Simulation summary

According to r²SCAN, Ir2Zn2In (P-3m1, trigonal) has a bulk modulus of 147 GPa.
At the r2SCAN+rVV10 level, Ta3Co2B3Te (C2/m) shows a density of 11.35 g/cm³, an energy above competing phases of 121 meV/atom, a cohesive energy of 6.79 eV/atom and a states at Fermi level of 0.48 per eV per atom.
At the r²SCAN level, U4Ru7Ge6 (Im-3m, cubic) shows an energy of formation of -0.6 eV/atom.
According to r2SCAN+U, Tl2MnF6 (Fm-3m, cubic) has a net moment of 0.0 μB/atom.